{"compound": "orthorhombic CuK2P2O7", "space_group": "Pnma, no. 62", "method": "r2SCAN", "formation energy [eV atom⁻¹]": -2.20}
{"compound": "monoclinic Sn4NiCoY2", "space_group": "Pm, no. 6", "method": "r2SCAN", "remark": "metallic, and in good metals electrons carry most of the heat", "ratio of bulk to shear moduli (K/G)": 2.54, "longitudinal elastic wave velocity (v_l) [km/s]": 4.16, "S-wave velocity V_S [km/s]": 2.11, "average sound velocity [km/s]": 2.37, "θ_D [K]": 251, "minimum lattice thermal conductivity [W m-1 K-1]": 0.59}